Calculated properties

compound, space group, method, result
Y2TaRu5Si2, P4/mbm, r²SCAN, reflectance at 450 nm 49 %; reflectance at 550 nm 50 %; reflectance at 633 nm 47 %; reflectance at 650 nm 46 %
Rb2Li2NpTe4, C2/m, r2SCAN+rVV10, "unsigned on-site spin magnetic moment (Np, w/ SOC) 3.11 μ_B"
Pt6Al2B, Fm-3m, r²SCAN, interband contribution to ε_2 at 0.5 eV 12; interband contribution to ε_2 at 0.75 eV 5.1; interband contribution to ε_2 at 1 eV 8.1; interband contribution to ε_2 at 1.25 eV 22; interband contribution to ε_2 at 1.5 eV 36; interband contribution to ε_2 at 2 eV 40
Ca2LaMn3O9, Pnma, HSE, max abs(m) in Mn atomic spheres 2.98 μ_B